DFT results

VPd$_{7}$ in I4/mmm, No. 139 was studied in GGA-PBEsol, where its calculated band gap equals 0.00 eV. Within HSE06 hybrid DFT, Hf$_{2}$Zr$_{2}$NbN$_{5}$ in I4mm, No. 107 is found to have a calculated band gap of 0.00 eV. Within DFT-LDA, BaZnSe$_{2}$ in P4$_{2}$/m, No. 84 is found to have a calculated band gap of 1.69 eV. Within GW (G0W0@r2SCAN), Al$_{2}$S$_{3}$ in C2/m, No. 12 is found to have a calculated band gap of 2.99 eV. When Al2S3 (α, P61) is measured, the band gap is 4.1 eV (300 K). The (1 1 0) facet of Ir$_{4}$CoAl$_{5}$ in P4/mmm, No. 123 (4.2 Å thick film) was studied in GGA-PBEsol, where its calculated band gap equals 0.00 eV. The (10-10) surface of YRh4Ga2Al in R-3m (6.2 Å film) was studied in HSE06 hybrid DFT, where its calculated band gap equals 0.00 eV. Within SCAN+rVV10, the (1 0 0) facet of CaZn$_{3}$Ga in I4mm, No. 107 (8.3 Å thick film) is found to have a calculated band gap of 0.00 eV. Within TASK, LaGaSe2 in Cmcm is found to have a calculated band gap of 0.00 eV. The (0 0 1) facet of La$_{8}$Al$_{2}$Ge in C2/m, No. 12 (13.4 Å thick film) was studied in HISS, where its calculated band gap equals 0.00 eV. The (11$\bar{2}$0) facet of Cs$_{2}$K$_{2}$HgSb$_{2}$ in R$\bar{3}$m, No. 166 (6.1 Å thick film) was studied in HSE06 hybrid DFT, where its calculated band gap equals 1.15 eV. Mg$_{4}$CdHgZn$_{2}$Se$_{8}$ in Pm, No. 6 was studied in HSE06 hybrid DFT, where its calculated band gap equals 1.88 eV. Within r2SCAN+D3(BJ), CaThBr$_{6}$ in Pmma, No. 51 is found to have a calculated band gap of 2.59 eV.